First-principles data

- MoO3 (Pm-3m), Ta substituting for Mo, 1 in 8: PBE+rVV10L (remark: doubtful) density of states within about 0.4 eV of the Fermi energy 0.227 states/eV per atom
- MoSiC2 (P63mc), Sb(Si) center, 1-in-8 replacement: DFT-r2SCAN density of states within about 0.4 eV of the Fermi energy 0.443 states/eV per atom
- (101)-oriented PtGe4 surface (P4/nbm), 7.6 Å thin film: DFT-PBEsol calculated energy gap 0.0 eV
- TaWCo6 (P4/mmm), Fe substituting for W, 1 in 4: DFT-PBEsol density of states within about 0.4 eV of the Fermi energy 1.067 states/eV per atom, spin polarisation near the Fermi level 4.43 %, total magnetization of the cell 5.75 Bohr magnetons, highest spin moment of any atom 2.712 Bohr magnetons
- Mo2STe3 (P3m1), v(Mo)^0 center (next to 3 S and 3 Te), 24-site supercell: DFT-PBE (remark: doubtful) total magnetization of the cell 0.366 Bohr magnetons, highest spin moment of any atom 0.066 Bohr magnetons
- (11-20)-oriented YTe surface (P63/mmc), 8.5 Å thin film: DFT-PBE vacuum work function 3.2 eV
- Li2SO (P63mc): DFT-PBE V/N 13 A^3/atom
- AuTl2 (I4/mcm): LAK (remark: doubtful: it includes the strain energy of another functional's geometry) ΔEf 0.0 eV per atom